Compound; Symmetry; System; Theory; Result
ordered Ta₀.₆Nb₀.₄C; C2/m, No. 12; -1.2% equibiaxial strain in (010); GGA-PBEsol; "lattice constant a 10.30 Å; lattice constant b 3.167 Å; lattice constant c 7.604 Å; density 12.14 g/cm³; mean distance to the nearest neighbour 2.191 Å; shortest distance from Ta to its first shell of neighbours 2.184 Å"
Ta5V2C6Si; R3m; +1% biaxial strain in the (0001) plane; r²SCAN; "lattice constant a 3.138 Å; lattice constant c 56.88 Å; density 11.37 g/cm³; mean distance to the nearest neighbour 2.203 Å; shortest distance from Si to its first shell of neighbours 2.755 Å; longest distance from Si to its first shell of neighbours 3.138 Å"
K₆ZnTe₄; P6₃mc, No. 186; +2% equibiaxial strain in (0001); GGA-PBE; "lattice constant a 11.20 Å; lattice constant c 8.292 Å; density 2.986 g/cm³; mean distance to the nearest neighbour 3.194 Å; shortest distance from Zn to its first shell of neighbours 2.742 Å; longest distance from Zn to its first shell of neighbours 2.782 Å"
CoMnAs₂; Pmn2₁, No. 31; 16 GPa; GGA-PBE; "lattice constant a 3.286 Å; lattice constant b 5.282 Å; lattice constant c 5.810 Å; density 8.687 g/cm³; mean distance to the nearest neighbour 2.292 Å; shortest distance from Co to its first shell of neighbours 2.297 Å"